cobalt aluminum silicide Co₃Al₂Si (P4/mmm, No. 123) by BEEF-vdW => volume 11 Å³ per atom
barium strontium hafnium selenide BaSrHf₃Se₈ (Cm, No. 8) by MACE-MPA-0 (machine-learned potential) => shear modulus (Hill average) 13.45 GPa, Young's modulus (Hill average) 36.27 GPa, Poisson's ratio (Hill average) 0.348, longitudinal speed of sound in a polycrystal 3.148 km/s, transverse speed of sound in a polycrystal 1.518 km/s, elastic Debye temperature 162.7 K
lead cadmium tin selenide Pb₂CdSn₃Se₆ (C2/m, No. 12) by PET-MAD-S 1.6 (machine-learned potential) => energy of formation -0.5 eV per atom
ScNb₂Mn₃ intermetallic (P4/mmm, No. 123), at 8 GPa by hybrid DFT (HSE06) (remark: doubtful: the cells may be in different spin or electronic states, so their differences needn't come from the stated change) => lowest optical phonon at the zone centre (negative if imaginary) 90.61 cm⁻¹